compound	symmetry	system	method	result
Mn2In2O7	Fd-3m	-	r2SCAN+rVV10	modulus of rigidity 111 GPa; modulus of elasticity in tension 287 GPa
OsTaZr	Imma	(1 0 1) facet	DFT-r2SCAN	surface formation energy 2.72 J m-2
Au5Pt4	I4/mmm	-	vdW-DF-cx	net magnetic moment μ 0.00 μB per atom
TaInS2	P-6m2	-	r2SCAN+rVV10	E_form -1.02 eV atom⁻¹
Hg3Cs2I8	Cm	-	DFT-HSE06	computed bandgap 2.61 eV
Zr32C31	Pm-3m	-	DFT-r2SCAN	volume 13.3 Å^3/atom
W2Sb2O9	Pbcn	-	r2SCANh	E_form -1.93 eV atom⁻¹
Mo3Nb	Immm	-	G0W0@r2SCAN	G0W0 quasiparticle lifetime of electrons 2 eV above the Fermi level 17.0 fs; G0W0 electron inelastic mean free path at 2 eV 8.2 nm; G0W0 electron inelastic mean free path at 5 eV 1.4 nm; hot-hole lifetime at 2 eV (G0W0) 9.3 fs; G0W0 hole inelastic mean free path at 2 eV 4.1 nm